Calculated properties

* h-BN, O on the N site adjacent to Si on the B site, at the measured lattice, charge -1, spin 1/2, about C1 symmetry, nucleus: N with 3 B at 1.42 to 1.52 Å, 3.12 Å from the atom with the most spin: PBEsol on HSE06 geometries (remark: this charge is never the stable one) isotropic ¹⁴N hyperfine coupling a 8.64 MHz, axial ¹⁴N hyperfine coupling b (A∥ = a + 2b) 1.21 MHz, quadrupole coupling eQVzz/h of ¹⁴N -0.57 MHz, net spin on the atom (in its Voronoi cell) 0.028 electrons
* (-111)-oriented monoclinic HfO2 after surface hydroxylation (2.3 × 10¹⁴ terminal and 2.3 × 10¹⁴ bridging OH groups/cm²), C atom (bonded to 3 H and Al) of intact adsorbed AlMeCl2, coverage 0.76 per nm²: PBEsol ΔSCF on r2SCAN+rVV10 geometries (remark: its lab check passed, but had no case like this; a bond of the surface opens) core-level C 1s binding energy (from the vacuum level of the adsorbate-free surface, calibrated to one measured line) 287.91 eV
* melt-quenched amorphous InGaZnO4 (quench rate 3 K/ps), O atom (bonded to 1 In, 1 Ga and 1 Zn; 3.65 Å from the defect) at an O vacancy (charge +2; the missing O was bonded to 1 In and 1 Ga; nearest metals In at 2.3 Å, Zn at 2.9 Å, Ga at 3.1 Å, In at 3.2 Å and In at 3.3 Å): HSE06 on r2SCAN geometries (remark: such values missed their lab check; a learned potential made the glass; includes a lasting rearrangement of the glass) quadrupole coupling C_Q of ¹⁷O -3.46 MHz
* hydroxylated hexagonal La2O3(0001) surface at a coverage of 10.0 OH nm⁻², O atom (in C2H6AlO; bonded to H and Al, and to La of the surface; accepting 2 H bonds from O) of the adsorbed product of the step O-AlEt2* + H2O → O-AlEt(OH)* + C2H6 (earlier: AlEt3 monomer binds at O-H and loses Et as C2H6), coverage 0.83 per nm²: r2SCAN ΔSCF on r2SCAN+rVV10 geometries (remark: not checked against measurements; one of several forms of this termination; the surface is metastable, as it has a lower form; the product may have lower forms) initial-state part of the O 1s shift (relative to O bonded to 2 H in gaseous H2O) -1.29 eV
* orthorhombic Hf0.5Zr0.5O2 between W(001) electrodes, W atom (bonded to 1 N at 1.90 Å and 9 W at 2.66 to 3.40 Å; bonded to the added N; in the electrode's outer plane that the polarization points away from) at N on O's site (1.8 Å into the orthorhombic Hf0.5Zr0.5O2 from the electrode's outer plane that the polarization points away from) in a stack: r2SCAN (remark: one small model of the interface) Bader charge of W (ground state) 0.43 e
* amorphous gallium-zinc oxide (1:5 Ga:Zn), O atom (bonded to 4 Zn; 3.43 Å from the defect) at an O vacancy holding two H (charge +2; as one H on metal and a hydroxyl; the missing O was bonded to 2 Ga and 1 Zn; nearest metals Ga at 1.7 Å, Zn at 2.0 Å, Ga at 2.9 Å, Zn at 3.0 Å and Ga at 3.3 Å): r2SCAN (remark: not checked against measurements; a learned potential made the glass; without the cell's charged background, about 0.2 eV higher per unit of positive charge; with the core hole its sign may differ) initial-state O 1s binding-energy shift (relative to its element's mean in the defect-free film) 0.39 eV, initial-state O 1s binding-energy shift (relative to the same atom without the defect) 0.45 eV
* cubic SrTiO3 (Pm-3m) with La on 3.7% of the Sr sites (6.2×10²⁰ cm⁻³), periodic array of neutral dopants, at the undoped r2SCAN lattice: r2SCAN (remark: not checked against measurements; forms that distort the whole host were lower) mean linear lattice strain if the cell were freed 0.028 %, linear lattice strain per dopant density 0.44 Å³, theoretical change in the band gap from the dopants' lattice strain alone -0.002 eV
* monoclinic ZrO2, Ir on the Zr site, net spin 1 μB at charge -4 and 0 μB at charge -5: DD-r2SCAN (remark: it has rearranged away from the named sites; one charge is never the lowest (negative U)) transition level above valence band (-4/-5) 4.83 eV, transition level below conduction band (-4/-5) 1.18 eV
* V_O defect in the vicinity of the interface between Al2O3 and the In-terminated (001) surface of InP, 5.8 Å into the amorphous Al2O3 from interface 1, the upper cation-terminated (001) face of InP against Al2O3, at a site bonded to 3 Al: HSE06 (remark: one site in one model) net spin moment (charge state +2) 0.00 μB, shortest distance across the vacancy, Al-Al (charge state +2) 3.40 Å
* zinc-blende GaAs (F-43m), Ga on As's site next to a vacancy of As, charge +2, spin 1/2, about Cs symmetry, nucleus: Ga with 1 Ga at 2.35 Å and 2 As at 2.43 to 2.44 Å, 2.35 Å from the atom with the most spin: DD-PBE0 on HSE06 geometries (remark: probably depends on the cell's size; the isotropic part lacks core polarization) isotropic ⁶⁹Ga hyperfine coupling a -57.2 MHz, axial ⁶⁹Ga hyperfine coupling b (A∥ = a + 2b) -1.22 MHz
* SiO2(101) (α-cristobalite, 4.9 single silanols/nm²), reaction O-H* + Si2Cl6 + H2O → O-Si(SiCl3)Cl2* + HCl + H2O (first ligand exchange; SiCl3 = trichlorosilyl), 1.63 nm² cell: HSE06-D3(BJ)//r2SCAN+rVV10 with a ωB97M-V cluster correction (remark: not checked against measurements) co-adsorption energy of both molecules before reaction (negative if bound) -1.43 eV, reaction energy (from the separated reactants to the separated products) -0.71 eV, reaction energy (from the separated reactants to the adsorbed products, before desorption) -1.58 eV, desorption energy of both gaseous products 0.87 eV
* α-Al2O3, Y on the Al site adjacent to an O interstitial, charge -1, spin 1/2, about C1 symmetry, nucleus: Al with 6 O at 1.84 to 2.04 Å, 1.9 Å from the atom with the most spin: DD-PBE0 on HSE06 geometries (remark: this charge is never the stable one) quadrupole coupling eQVzz/h of ²⁷Al 5.24 MHz, net spin on the atom (in its Voronoi cell) -0.005 electrons
* reaction Ru(cymene)(tmm)* → Ru(cymene)* + tmm* on Ru(0001) precovered with 5.0 O per nm², 1.59 nm² cell, cymene: p-cymene, tmm: trimethylenemethane: harmonic transition-state theory on rev-vdW-DF2 (remark: this method missed its lab check on clean surfaces' barriers; the path may rise further; any barrier to entering the layer is left out; only an estimate, as no saddle converged; may be too fast, as any rise to the separated fragments isn't counted) log10 of the reaction probability per collision from the gas (300 °C, if the layer doesn't block it) -3.4
* layered hexagonal BeO, held flat, stress-free: PBEsol lattice constant a 2.697 Å, lattice constant c 5.057 Å
* CCCHCCF* dissociating to CCCHCC* + F* on Al/Cu-terminated θ-CuAl2(101): rev-vdW-DF2 (remark: this method missed its lab check) activation barrier from the adsorbed reactant 0.43 eV
* monoclinic (P21/c) HfO2 with La on 12.5% of the cation sites and Mo on 6.25% of the cation sites, stress-free, one quasi-random Hf26La4Mo2O64 cell: r2SCAN+rVV10 (remark: not checked against measurements; the monoclinic phase is strongly distorted) Hill bulk modulus 159 GPa, Hill shear modulus 65 GPa
* the gas-phase protolysis W(CH3O)2F4 + CH3OH → W(CH3O)3F3 + HF: r2SCAN-D4//ωB97X-D3(BJ) (remark: the same calculation in ωB97M-V missed its lab check on transition metals' reaction enthalpies) reaction enthalpy at 298 K 11.4 kJ/mol
* 4H-SiC (P63mc), Mg on Si's site next to interstitial F, 4H polytype, charge +1, C1 but nearly Cs symmetry, local vibrational mode: the highest of 5, mostly of atoms other than the defect's F and Mg, in a phonon gap: r2SCAN (remark: the ground state's spin is unsure) share of the mode's kinetic energy (on a C 2.23 Å from the defect's Mg) 0.70, share of the mode's kinetic energy (on a Si 2.58 Å from the defect's Mg) 0.06, share of the mode's kinetic energy (on a Si 2.57 Å from the defect's Mg) 0.05
* insertion channel of the gas-phase GeH2 + RhCl3 reaction leading to Rh(GeH2Cl)Cl2: transition-state theory with Eckart tunneling on CCSD(T)//ωB97X-D3(BJ) (remark: the same calculation in ωB97M-V missed its lab check on rates; in ωB97M-V at 300 °C it's limited by collisions, so only an upper bound; a ground state's spin is unsure; needs a change of spin, so may be far slower; overstated, as the saddle lies below the reactants; may be far slower at low pressure; its basis overbinds saddles with such heavy atoms, so the barrier is probably too low) log10 of the rate constant in cm³ molecule⁻¹ s⁻¹ (100 °C, singlet path, high-pressure limit) -9.5, log10 of the rate constant in cm³ molecule⁻¹ s⁻¹ (200 °C, singlet path, high-pressure limit) -9.5, log10 of the rate constant in cm³ molecule⁻¹ s⁻¹ (300 °C, singlet path, high-pressure limit) -9.4, log10 of the rate constant in cm³ molecule⁻¹ s⁻¹ (400 °C, singlet path, high-pressure limit) -9.4
* the reaction MoOCl4* → MoOCl3* + Cl* on Si-terminated tetragonal MoSi2(112) precovered with 7.3 H per nm², 1.24 nm² cell: optB88-vdW//rev-vdW-DF2 (remark: the same calculation in rev-vdW-DF2 missed its lab check on clean surfaces' barriers; the saddle has no imaginary mode on a rigid slab; the surface itself rearranges; the layer rearranges into a higher form than its reference, and a lower one may exist) energy of the transition state less that on the clean surface, both relative to the gas 0.74 eV
* protonolysis reaction NbF3I2(g) + HI(g) → NbF2I3(g) + HF(g): PW6B95-D3(BJ)//ωB97X-D3(BJ) (remark: the same calculation in ωB97M-V missed its lab check on transition metals' reaction enthalpies) reaction enthalpy at 298 K 20.4 kJ/mol
* the reaction AlH(CH3)2Cl* → Al(CH3)2Cl* + H* on Al/Cu-terminated η2-CuAl(001) (axes b < c < a): optB88-vdW//rev-vdW-DF2 (remark: the same calculation in rev-vdW-DF2 missed its lab check) activation barrier from the adsorbed reactant 0.60 eV
* decomposition of NH3* to NH2* + H* on Ru/Si-terminated RuSi(110) in the CsCl structure type, preloaded with 6.2 N/nm², 0.97 nm² cell: optB88-vdW//rev-vdW-DF2 (remark: the same calculation in rev-vdW-DF2 missed its lab check on clean surfaces' barriers; the surface itself rearranges; any barrier to entering the layer is left out) energy of the transition state relative to the gas-phase reactant -0.05 eV
* monoclinic (P21/c) Hf0.5Zr0.5O2 with Ba on 3.12% of the cation sites and W on 3.12% of the cation sites, stress-free, one quasi-random Hf15Zr15BaWO64 cell: LDA (remark: not checked against measurements) mean optical permittivity 5.27